rev-vdW-DF2 gives CH3CHCHCH2_ads on ruthenium (10-15) (remark: this method missed its lab check) a ΔEf [CH4(g)/H2(g) reference] of 1.55 eV. optB88-vdW//rev-vdW-DF2 gives Al(N(CH3)2)(CH3) adsorbed on Mo(111) (remark: the same calculation in rev-vdW-DF2 missed its lab check) a formation energy (reference phases: Al(s), CH4(g), NH3(g), H2(g)) of -0.81 eV. HISS gives interstitial fluorine in low-density amorphous InGaZnO4 (5.24 g/cm³) (at a site where it rests at charge -1 as a fluoride ion, with F bonded to Zn at 2.04 Å, In at 2.20 Å, Fermi level at the conduction band minimum, against ½F2) (remark: a learned potential made the glass; not checked against measurements; one site in one model) a defect formation energy E^f[X^q] for q = -1 of -3.74 eV.